Computed values

At the r2SCAN meta-GGA level, the (201) surface of ZrTaIr2GeSb (P-4m2) (remark: may be polar) shows a surface energy of 2.0 J/m².